Relaxed structures from a DFT study of S on Ru's site at the basal ⟨a⟩ edge dislocation in Ru (P63/mmc)

They can include metastable forms and reference structures, such as a clean host or a free molecule. Learned potentials proposed many of the starting structures, and made any amorphous part.

The defect in the dipole's cell (Ru743S), relaxed in PBEsol with the first 496 atoms held:
744
Lattice="41.8698 0 0 0.0729 25.5336 2.3305 0 0 9.3219" pbc="T T T"
Ru 9.901 5.577 0.554
Ru 4.471 1.298 0.74
Ru 15.733 1.311 0.733
Ru 7.262 1.406 0.698
Ru 10.095 1.443 0.69
Ru 12.938 1.419 0.696
Ru 4.173 5.471 0.749
Ru 16.022 5.474 0.738
Ru 7.103 5.578 0.681
Ru 13.245 5.621 0.669
Ru 26.88 0.746 0.822
Ru 29.653 0.678 0.839
Ru 32.44 0.684 0.839
Ru 35.215 0.752 0.82
Ru 24.102 0.865 0.804
Ru 37.989 0.869 0.803
Ru 21.319 1.009 0.784
Ru 40.768 1.008 0.784
Ru 1.676 1.15 0.764
Ru 18.534 1.159 0.763
Ru 32.416 4.92 0.789
Ru 35.134 4.976 0.785
Ru 24.264 5.072 0.781
Ru 37.849 5.077 0.781
Ru 21.541 5.201 0.775
Ru 40.57 5.202 0.775
Ru 1.43 5.335 0.768
Ru 18.815 5.339 0.767
Ru 8.628 3.496 1.405
Ru 11.547 3.532 1.365
Ru 0.19 3.17 1.537
Ru 20.036 3.173 1.536
Ru 2.963 3.311 1.514
Ru 17.249 3.324 1.504
Ru 5.788 3.47 1.456
Ru 14.428 3.473 1.461
Ru 36.436 7.144 1.549
Ru 38.963 11.541 1.546
Ru 28.304 2.821 1.577
Ru 31.051 2.791 1.58
Ru 33.801 2.825 1.576
Ru 25.554 2.906 1.566
Ru 36.548 2.911 1.566
Ru 22.799 3.031 1.552
Ru 39.3 3.033 1.553
Ru 39.115 7.257 1.551
Ru 20.35 7.39 1.56
Ru 41.782 7.389 1.557
Ru 2.553 7.53 1.575
Ru 17.712 7.539 1.58
Ru 5.15 7.698 1.622
Ru 15.136 7.723 1.636
Ru 41.578 11.687 1.561
Ru 2.316 11.837 1.58
Ru 17.971 11.848 1.583
Ru 4.92 11.984 1.602
Ru 15.368 11.998 1.605
Ru 7.533 12.089 1.621
Ru 10.146 12.115 1.636
Ru 12.755 12.094 1.623
Ru 41.43 16 1.55
Ru 2.19 16.139 1.56
Ru 4.835 16.262 1.568
Ru 7.493 16.35 1.574
Ru 15.468 16.273 1.569
Ru 10.153 16.38 1.577
Ru 12.812 16.356 1.575
Ru 7.663 7.888 1.708
Ru 12.62 7.874 1.74
Ru 10.159 7.818 1.769
Ru 11.422 5.6 2.842
Ru 8.68 5.588 2.918
Ru 8.665 1.425 3.028
Ru 11.523 1.447 3.008
Ru 14.332 1.374 3.049
Ru 5.598 5.536 3.048
Ru 25.491 0.802 3.143
Ru 36.601 0.806 3.144
Ru 22.711 0.936 3.125
Ru 39.378 0.937 3.123
Ru 0.287 1.079 3.105
Ru 19.927 1.083 3.104
Ru 3.072 1.224 3.084
Ru 17.135 1.235 3.081
Ru 5.876 1.366 3.051
Ru 31.057 4.91 3.119
Ru 33.775 4.941 3.117
Ru 25.622 5.018 3.114
Ru 36.492 5.023 3.114
Ru 22.904 5.135 3.109
Ru 39.209 5.138 3.109
Ru 0.062 5.268 3.103
Ru 20.179 5.269 3.102
Ru 2.804 5.402 3.094
Ru 17.424 5.408 3.087
Ru 14.637 5.551 3.055
Ru 39.031 9.393 3.096
Ru 41.662 9.532 3.106
Ru 2.405 9.682 3.123
Ru 17.877 9.694 3.126
Ru 41.514 13.845 3.095
Ru 2.259 13.991 3.11
Ru 4.883 14.128 3.126
Ru 15.413 14.139 3.127
Ru 7.516 14.218 3.138
Ru 12.781 14.225 3.141
Ru 10.149 14.255 3.145
Ru 41.309 18.143 3.099
Ru 2.106 18.274 3.105
Ru 18.208 18.285 3.106
Ru 4.784 18.389 3.108
Ru 15.529 18.399 3.109
Ru 7.47 18.469 3.11
Ru 10.157 18.503 3.111
Ru 12.845 18.476 3.11
Ru 38.25 22.219 3.148
Ru 41.029 22.362 3.119
Ru 1.918 22.499 3.104
Ru 18.419 22.509 3.104
Ru 4.67 22.621 3.091
Ru 15.664 22.633 3.09
Ru 7.418 22.709 3.08
Ru 10.166 22.745 3.076
Ru 12.916 22.717 3.08
Ru 28.269 0.706 3.165
Ru 31.045 0.668 3.172
Ru 33.83 0.711 3.159
Ru 4.992 9.849 3.151
Ru 15.295 9.866 3.158
Ru 7.577 9.971 3.202
Ru 10.145 9.992 3.228
Ru 12.716 9.982 3.209
Ru 10.095 3.496 3.707
Ru 12.965 3.523 3.729
Ru 4.374 3.387 3.818
Ru 15.847 3.402 3.819
Ru 7.219 3.535 3.766
Ru 6.004 24.78 3.836
Ru 14.339 24.794 3.835
Ru 8.776 24.852 3.818
Ru 11.563 24.857 3.816
Ru 29.679 2.797 3.911
Ru 32.426 2.8 3.909
Ru 26.929 2.857 3.902
Ru 35.174 2.863 3.902
Ru 24.178 2.965 3.89
Ru 37.924 2.969 3.89
Ru 21.42 3.101 3.875
Ru 40.679 3.101 3.876
Ru 1.574 3.241 3.858
Ru 18.645 3.248 3.851
Ru 37.776 7.198 3.88
Ru 40.451 7.322 3.884
Ru 1.236 7.458 3.894
Ru 19.028 7.463 3.896
Ru 3.858 7.61 3.922
Ru 16.419 7.627 3.931
Ru 40.271 11.614 3.884
Ru 1.012 11.762 3.901
Ru 3.618 11.914 3.922
Ru 16.671 11.926 3.925
Ru 6.225 12.043 3.942
Ru 14.065 12.057 3.946
Ru 40.121 15.926 3.873
Ru 0.873 16.07 3.886
Ru 3.511 16.205 3.895
Ru 16.792 16.215 3.895
Ru 6.163 16.311 3.901
Ru 14.141 16.321 3.902
Ru 8.823 16.374 3.906
Ru 11.482 16.376 3.906
Ru 39.795 20.197 3.889
Ru 0.649 20.329 3.881
Ru 3.369 20.455 3.876
Ru 16.955 20.466 3.876
Ru 6.086 20.557 3.871
Ru 8.803 20.618 3.868
Ru 11.521 20.618 3.868
Ru 14.239 20.567 3.871
Ru 36.747 24.236 3.919
Ru 22.684 24.381 3.895
Ru 39.541 24.381 3.892
Ru 0.451 24.524 3.873
Ru 19.899 24.53 3.872
Ru 3.228 24.663 3.855
Ru 17.116 24.674 3.852
Ru 6.408 7.809 3.983
Ru 13.884 7.835 4.021
Ru 8.841 12.116 3.961
Ru 11.449 12.112 3.962
Ru 8.9 7.882 4.086
Ru 11.399 7.853 4.086
Ru 10.269 5.571 5.209
Ru 13.051 5.58 5.301
Ru 21.319 1.009 5.445
Ru 40.768 1.008 5.445
Ru 1.677 1.151 5.426
Ru 18.533 1.158 5.423
Ru 4.471 1.296 5.399
Ru 15.732 1.314 5.398
Ru 7.263 1.408 5.362
Ru 10.099 1.441 5.35
Ru 12.938 1.415 5.354
Ru 32.417 4.917 5.449
Ru 35.133 4.976 5.447
Ru 24.264 5.072 5.442
Ru 37.85 5.078 5.442
Ru 21.542 5.2 5.436
Ru 40.57 5.203 5.437
Ru 1.424 5.335 5.429
Ru 18.805 5.34 5.428
Ru 4.2 5.466 5.408
Ru 16.055 5.485 5.403
Ru 6.974 5.611 5.356
Ru 37.711 9.328 5.423
Ru 40.349 9.462 5.431
Ru 1.101 9.605 5.444
Ru 19.177 9.613 5.447
Ru 40.21 13.77 5.416
Ru 0.951 13.918 5.433
Ru 3.57 14.062 5.449
Ru 39.986 18.074 5.423
Ru 0.77 18.21 5.434
Ru 3.444 18.335 5.437
Ru 16.87 18.346 5.438
Ru 6.126 18.435 5.439
Ru 14.188 18.442 5.44
Ru 8.813 18.493 5.441
Ru 11.502 18.498 5.441
Ru 0.54 22.431 5.442
Ru 19.799 22.439 5.442
Ru 3.295 22.563 5.428
Ru 17.041 22.574 5.428
Ru 6.044 22.671 5.416
Ru 8.793 22.734 5.408
Ru 11.54 22.739 5.406
Ru 14.29 22.681 5.415
Ru 26.879 0.745 5.482
Ru 29.655 0.68 5.501
Ru 32.442 0.682 5.499
Ru 35.215 0.753 5.481
Ru 24.102 0.865 5.465
Ru 37.99 0.869 5.463
Ru 3.703 9.761 5.466
Ru 16.585 9.782 5.469
Ru 6.28 9.925 5.505
Ru 14.003 9.938 5.516
Ru 16.725 14.076 5.45
Ru 6.198 14.183 5.463
Ru 8.833 14.246 5.474
Ru 14.098 14.19 5.466
Ru 11.465 14.251 5.474
Ru 36.843 22.145 5.501
Ru 39.644 22.291 5.46
Ru 8.864 9.995 5.552
Ru 11.425 9.997 5.553
Ru 8.654 3.524 6.037
Ru 5.778 3.46 6.131
Ru 11.563 3.492 6.06
Ru 14.411 3.491 6.104
Ru 10.173 24.868 6.145
Ru 28.303 2.821 6.237
Ru 31.052 2.791 6.241
Ru 33.8 2.825 6.238
Ru 25.555 2.905 6.227
Ru 36.549 2.911 6.227
Ru 22.8 3.03 6.213
Ru 39.301 3.033 6.214
Ru 0.189 3.17 6.199
Ru 20.034 3.174 6.195
Ru 2.968 3.313 6.171
Ru 17.253 3.323 6.17
Ru 36.436 7.144 6.209
Ru 39.115 7.258 6.212
Ru 20.35 7.39 6.219
Ru 41.782 7.389 6.219
Ru 2.556 7.528 6.234
Ru 17.717 7.541 6.242
Ru 38.963 11.541 6.207
Ru 41.578 11.687 6.222
Ru 2.316 11.837 6.241
Ru 17.971 11.849 6.244
Ru 41.43 15.999 6.211
Ru 2.19 16.139 6.221
Ru 4.835 16.262 6.229
Ru 7.493 16.349 6.235
Ru 15.468 16.273 6.23
Ru 10.152 16.38 6.238
Ru 12.812 16.356 6.235
Ru 38.414 20.13 6.224
Ru 41.158 20.264 6.215
Ru 2.01 20.394 6.209
Ru 18.316 20.404 6.209
Ru 4.727 20.509 6.204
Ru 15.597 20.52 6.204
Ru 7.445 20.594 6.2
Ru 10.162 20.626 6.198
Ru 12.879 20.6 6.2
Ru 38.146 24.308 6.234
Ru 21.291 24.456 6.213
Ru 40.931 24.453 6.213
Ru 1.84 24.595 6.194
Ru 18.507 24.604 6.193
Ru 4.617 24.726 6.174
Ru 15.727 24.736 6.174
Ru 7.388 24.823 6.159
Ru 12.949 24.831 6.153
Ru 5.148 7.696 6.282
Ru 15.139 7.734 6.302
Ru 4.92 11.984 6.263
Ru 15.369 11.998 6.266
Ru 7.533 12.088 6.28
Ru 10.145 12.115 6.297
Ru 12.755 12.094 6.286
Ru 35.341 24.166 6.268
Ru 10.139 7.82 6.431
Ru 7.669 7.877 6.381
Ru 12.633 7.89 6.387
Ru 8.727 5.606 7.514
Ru 11.46 5.591 7.553
Ru 3.073 1.223 7.745
Ru 17.135 1.237 7.741
Ru 5.872 1.363 7.715
Ru 8.673 1.441 7.674
Ru 11.529 1.432 7.689
Ru 14.325 1.382 7.705
Ru 5.578 5.539 7.727
Ru 14.614 5.551 7.693
Ru 7.418 22.709 7.742
Ru 10.167 22.744 7.737
Ru 12.915 22.716 7.74
Ru 28.265 0.705 7.822
Ru 31.051 0.667 7.833
Ru 33.826 0.711 7.824
Ru 25.493 0.8 7.807
Ru 36.601 0.808 7.803
Ru 22.712 0.935 7.785
Ru 39.378 0.937 7.785
Ru 0.286 1.079 7.766
Ru 19.926 1.083 7.765
Ru 31.057 4.91 7.78
Ru 33.775 4.941 7.779
Ru 25.622 5.018 7.775
Ru 36.492 5.023 7.775
Ru 22.904 5.135 7.77
Ru 39.209 5.138 7.77
Ru 0.06 5.268 7.764
Ru 20.178 5.269 7.763
Ru 2.807 5.401 7.752
Ru 17.427 5.41 7.752
Ru 39.031 9.393 7.757
Ru 41.662 9.532 7.768
Ru 2.405 9.682 7.783
Ru 17.878 9.694 7.788
Ru 4.992 9.846 7.812
Ru 15.296 9.871 7.82
Ru 41.515 13.844 7.756
Ru 2.259 13.991 7.771
Ru 4.883 14.127 7.786
Ru 15.413 14.14 7.789
Ru 7.516 14.219 7.8
Ru 12.781 14.225 7.801
Ru 10.149 14.255 7.806
Ru 41.309 18.143 7.761
Ru 2.105 18.275 7.767
Ru 18.207 18.285 7.767
Ru 4.785 18.389 7.769
Ru 15.53 18.399 7.77
Ru 7.469 18.47 7.771
Ru 10.158 18.503 7.772
Ru 12.845 18.476 7.771
Ru 38.255 22.221 7.804
Ru 41.028 22.362 7.781
Ru 1.919 22.499 7.765
Ru 18.419 22.508 7.765
Ru 4.671 22.622 7.751
Ru 15.664 22.633 7.752
Ru 7.572 9.978 7.861
Ru 10.147 9.992 7.889
Ru 12.711 9.979 7.872
Ru 7.233 3.523 8.403
Ru 10.09 3.501 8.373
Ru 12.978 3.547 8.415
Ru 21.419 3.101 8.536
Ru 40.678 3.101 8.538
Ru 1.576 3.241 8.517
Ru 18.647 3.249 8.515
Ru 4.365 3.387 8.488
Ru 15.836 3.402 8.469
Ru 37.776 7.197 8.541
Ru 40.451 7.322 8.545
Ru 40.271 11.614 8.545
Ru 40.12 15.926 8.534
Ru 0.873 16.071 8.547
Ru 39.789 20.197 8.549
Ru 0.649 20.33 8.542
Ru 3.37 20.455 8.537
Ru 16.956 20.466 8.537
Ru 6.086 20.557 8.532
Ru 8.803 20.615 8.529
Ru 11.521 20.622 8.529
Ru 14.238 20.566 8.532
Ru 0.45 24.524 8.534
Ru 19.899 24.531 8.533
Ru 3.229 24.663 8.515
Ru 17.116 24.675 8.513
Ru 6.003 24.781 8.498
Ru 8.778 24.85 8.479
Ru 14.338 24.793 8.495
Ru 11.565 24.858 8.479
Ru 29.678 2.797 8.571
Ru 32.425 2.8 8.572
Ru 26.929 2.857 8.563
Ru 35.175 2.863 8.563
Ru 24.178 2.964 8.551
Ru 37.923 2.969 8.551
Ru 1.237 7.458 8.554
Ru 19.03 7.463 8.559
Ru 3.858 7.607 8.583
Ru 16.42 7.631 8.595
Ru 1.012 11.762 8.562
Ru 3.618 11.912 8.583
Ru 16.671 11.928 8.587
Ru 6.224 12.047 8.604
Ru 8.841 12.112 8.62
Ru 11.449 12.118 8.625
Ru 14.064 12.053 8.607
Ru 3.511 16.204 8.556
Ru 16.792 16.216 8.557
Ru 6.163 16.312 8.562
Ru 14.141 16.32 8.564
Ru 8.823 16.373 8.567
Ru 11.483 16.377 8.567
Ru 36.747 24.234 8.578
Ru 22.684 24.38 8.554
Ru 39.541 24.382 8.554
Ru 6.411 7.811 8.66
Ru 13.888 7.837 8.66
Ru 8.905 7.877 8.739
Ru 11.405 7.865 8.753
Ru 37.71 9.328 10.084
Ru 40.349 9.461 10.092
Ru 1.102 9.605 10.105
Ru 19.177 9.613 10.107
Ru 3.701 9.763 10.126
Ru 16.581 9.779 10.133
Ru 40.21 13.77 10.077
Ru 0.951 13.918 10.094
Ru 3.57 14.063 10.11
Ru 16.725 14.075 10.112
Ru 6.198 14.181 10.124
Ru 8.833 14.248 10.134
Ru 11.465 14.249 10.136
Ru 14.098 14.192 10.126
Ru 39.985 18.074 10.086
Ru 0.77 18.21 10.094
Ru 3.444 18.335 10.098
Ru 16.87 18.346 10.099
Ru 6.126 18.434 10.101
Ru 14.188 18.444 10.101
Ru 8.813 18.495 10.102
Ru 11.502 18.497 10.102
Ru 39.642 22.291 10.123
Ru 0.54 22.431 10.102
Ru 19.8 22.439 10.104
Ru 3.295 22.563 10.089
Ru 17.041 22.575 10.089
Ru 6.044 22.671 10.077
Ru 8.793 22.735 10.068
Ru 11.541 22.739 10.069
Ru 14.289 22.68 10.076
Ru 6.283 9.923 10.167
Ru 14.004 9.938 10.177
Ru 8.863 10.001 10.21
Ru 11.424 9.991 10.218
Ru 36.852 22.145 10.153
Ru 4.617 24.724 10.837
Ru 15.725 24.739 10.833
Ru 7.392 24.823 10.816
Ru 12.953 24.833 10.817
Ru 10.167 24.869 10.807
Ru 38.411 20.131 10.888
Ru 41.159 20.264 10.876
Ru 2.01 20.394 10.87
Ru 18.316 20.404 10.87
Ru 4.728 20.509 10.865
Ru 15.597 20.52 10.865
Ru 7.445 20.593 10.861
Ru 10.162 20.626 10.859
Ru 12.88 20.6 10.861
Ru 35.346 24.169 10.926
Ru 38.145 24.309 10.896
Ru 21.292 24.456 10.874
Ru 40.932 24.453 10.874
Ru 1.84 24.595 10.855
Ru 18.506 24.604 10.854
Ru 29.699 4.913 0.789
Ru 26.982 4.969 0.786
Ru 33.598 15.56 1.449
Ru 31.063 7.032 1.546
Ru 25.691 7.137 1.548
Ru 28.375 7.061 1.547
Ru 33.751 7.067 1.546
Ru 28.436 11.306 1.513
Ru 31.067 11.278 1.51
Ru 33.7 11.32 1.514
Ru 25.808 11.392 1.529
Ru 36.334 11.41 1.529
Ru 23.184 11.531 1.546
Ru 25.935 15.647 1.497
Ru 36.208 15.689 1.502
Ru 23.373 15.839 1.527
Ru 38.811 15.851 1.533
Ru 20.744 16.003 1.549
Ru 23.013 7.253 1.55
Ru 20.575 11.691 1.562
Ru 18.113 16.15 1.561
S 28.472 15.279 1.656
Ru 28.558 17.72 2.916
Ru 31.061 17.702 2.88
Ru 33.539 17.659 2.927
Ru 31.064 13.428 3.006
Ru 33.678 13.452 3.033
Ru 26.056 17.762 2.992
Ru 36.064 17.838 3.036
Ru 28.341 4.937 3.118
Ru 28.408 9.177 3.082
Ru 31.069 9.155 3.077
Ru 33.727 9.189 3.082
Ru 25.75 9.261 3.086
Ru 36.385 9.273 3.088
Ru 23.107 9.386 3.096
Ru 20.482 9.534 3.107
Ru 28.456 13.399 3.07
Ru 25.844 13.525 3.052
Ru 36.294 13.552 3.052
Ru 23.247 13.682 3.073
Ru 38.902 13.697 3.076
Ru 20.645 13.847 3.094
Ru 18.035 14.002 3.112
Ru 23.503 17.997 3.082
Ru 38.662 18.002 3.083
Ru 20.873 18.148 3.099
Ru 23.974 22.21 3.15
Ru 21.188 22.363 3.123
Ru 26.833 22.014 3.221
Ru 35.444 22.074 3.188
Ru 32.573 22.011 3.277
Ru 29.692 22.078 3.279
Ru 29.762 11.268 3.846
Ru 32.384 11.293 3.837
Ru 32.343 15.545 3.751
Ru 27.191 15.598 3.817
Ru 29.791 15.563 3.774
Ru 34.929 15.612 3.808
Ru 37.511 15.773 3.849
Ru 29.719 7.034 3.877
Ru 32.407 7.042 3.876
Ru 27.032 7.09 3.878
Ru 35.093 7.1 3.878
Ru 24.35 7.19 3.88
Ru 21.678 7.319 3.885
Ru 27.112 11.324 3.857
Ru 35.019 11.356 3.851
Ru 24.491 11.457 3.867
Ru 37.649 11.473 3.868
Ru 21.877 11.611 3.883
Ru 19.272 11.769 3.904
Ru 24.624 15.746 3.85
Ru 22.043 15.923 3.87
Ru 19.428 16.079 3.887
Ru 25.163 20.039 3.914
Ru 37.02 20.066 3.908
Ru 22.423 20.199 3.889
Ru 19.679 20.338 3.882
Ru 25.495 24.217 3.921
Ru 34.237 19.926 3.962
Ru 28.277 24.12 3.968
Ru 31.138 24.106 3.97
Ru 33.957 24.128 3.955
Ru 28.312 19.947 4.051
Ru 31.014 19.972 4.108
Ru 27.335 17.723 5.247
Ru 29.811 17.705 5.236
Ru 32.31 17.667 5.191
Ru 32.37 13.425 5.348
Ru 34.803 17.727 5.334
Ru 29.699 4.915 5.45
Ru 26.98 4.969 5.447
Ru 27.079 9.209 5.417
Ru 29.739 9.157 5.412
Ru 32.399 9.164 5.41
Ru 35.057 9.226 5.415
Ru 24.426 9.32 5.422
Ru 21.793 9.459 5.431
Ru 29.768 13.419 5.351
Ru 27.15 13.464 5.373
Ru 34.988 13.495 5.373
Ru 24.55 13.609 5.394
Ru 37.599 13.62 5.395
Ru 21.948 13.767 5.413
Ru 19.341 13.926 5.434
Ru 24.803 17.906 5.394
Ru 37.356 17.924 5.393
Ru 22.197 18.073 5.42
Ru 19.543 18.218 5.434
Ru 25.38 22.127 5.5
Ru 22.576 22.29 5.468
Ru 28.252 22.028 5.6
Ru 31.144 22.05 5.609
Ru 34.008 22.004 5.551
Ru 31.054 15.548 6.083
Ru 28.495 15.558 6.076
Ru 33.629 15.567 6.108
Ru 31.064 7.032 6.207
Ru 25.69 7.136 6.21
Ru 28.375 7.056 6.209
Ru 33.751 7.066 6.207
Ru 23.012 7.252 6.212
Ru 28.437 11.306 6.174
Ru 31.071 11.28 6.171
Ru 33.702 11.321 6.176
Ru 25.804 11.389 6.191
Ru 36.336 11.408 6.19
Ru 23.185 11.534 6.206
Ru 20.575 11.691 6.224
Ru 25.938 15.669 6.167
Ru 36.22 15.686 6.163
Ru 23.345 15.839 6.192
Ru 38.813 15.851 6.193
Ru 20.741 16.003 6.21
Ru 18.112 16.149 6.223
Ru 23.802 20.13 6.232
Ru 21.043 20.268 6.216
Ru 24.087 24.3 6.237
Ru 26.577 19.978 6.274
Ru 35.623 19.996 6.27
Ru 29.701 24.091 6.314
Ru 32.558 24.116 6.29
Ru 26.883 24.166 6.271
Ru 32.565 19.954 6.403
Ru 29.822 19.961 6.453
Ru 28.586 17.666 7.537
Ru 31.069 17.724 7.515
Ru 33.559 17.648 7.612
Ru 28.408 9.182 7.743
Ru 31.069 9.155 7.739
Ru 33.726 9.188 7.743
Ru 25.751 9.259 7.748
Ru 36.384 9.274 7.75
Ru 28.465 13.441 7.68
Ru 31.065 13.423 7.681
Ru 33.679 13.45 7.692
Ru 25.848 13.53 7.713
Ru 36.295 13.552 7.715
Ru 23.25 13.685 7.735
Ru 38.903 13.696 7.738
Ru 26.083 17.817 7.704
Ru 36.068 17.833 7.695
Ru 23.511 17.996 7.736
Ru 38.666 18 7.744
Ru 28.34 4.935 7.778
Ru 23.108 9.385 7.756
Ru 20.482 9.534 7.768
Ru 20.646 13.848 7.756
Ru 18.035 14.002 7.773
Ru 20.873 18.147 7.76
Ru 23.975 22.212 7.818
Ru 21.185 22.365 7.783
Ru 26.805 22.064 7.861
Ru 32.602 22.051 7.912
Ru 35.436 22.065 7.86
Ru 29.678 21.996 7.962
Ru 32.34 15.537 8.422
Ru 27.22 15.601 8.411
Ru 29.784 15.581 8.382
Ru 29.719 7.035 8.537
Ru 32.408 7.04 8.537
Ru 27.032 7.088 8.538
Ru 35.094 7.102 8.538
Ru 24.35 7.19 8.541
Ru 21.678 7.319 8.545
Ru 27.123 11.341 8.508
Ru 29.753 11.278 8.494
Ru 32.385 11.3 8.503
Ru 35.019 11.358 8.514
Ru 24.494 11.457 8.528
Ru 37.65 11.472 8.529
Ru 21.879 11.612 8.546
Ru 34.925 15.612 8.47
Ru 24.647 15.754 8.504
Ru 37.514 15.769 8.513
Ru 22.049 15.924 8.534
Ru 19.431 16.078 8.548
Ru 19.682 20.337 8.543
Ru 19.272 11.769 8.564
Ru 27.96 19.884 8.649
Ru 34.124 19.963 8.634
Ru 25.213 20.062 8.583
Ru 37.048 20.06 8.569
Ru 22.406 20.197 8.552
Ru 28.286 24.119 8.624
Ru 31.124 24.092 8.627
Ru 33.962 24.134 8.621
Ru 25.488 24.224 8.589
Ru 31.355 19.945 8.754
Ru 29.838 17.946 9.746
Ru 32.285 17.643 9.902
Ru 29.764 13.386 9.996
Ru 32.352 13.437 10.02
Ru 27.165 13.476 10.028
Ru 34.983 13.495 10.035
Ru 24.55 13.598 10.049
Ru 27.426 17.593 10.016
Ru 34.79 17.728 9.972
Ru 24.837 17.908 10.028
Ru 27.078 9.213 10.073
Ru 29.737 9.154 10.07
Ru 32.397 9.163 10.071
Ru 35.056 9.225 10.076
Ru 24.427 9.319 10.083
Ru 21.792 9.458 10.092
Ru 37.595 13.624 10.058
Ru 21.951 13.771 10.077
Ru 19.342 13.926 10.095
Ru 37.354 17.924 10.058
Ru 22.204 18.071 10.083
Ru 19.548 18.218 10.095
Ru 22.575 22.287 10.125
Ru 28.24 21.983 10.227
Ru 33.994 22.018 10.232
Ru 25.399 22.129 10.181
Ru 31.15 22.04 10.261
Ru 30.949 15.585 10.721
Ru 26.623 19.946 10.945
Ru 35.628 19.996 10.912
Ru 23.803 20.121 10.888
Ru 21.047 20.267 10.877
Ru 26.897 24.15 10.942
Ru 29.693 24.102 10.95
Ru 24.087 24.295 10.9
Ru 32.552 24.1 10.965
Ru 32.577 19.937 11.094
Ru 29.772 19.983 11.136
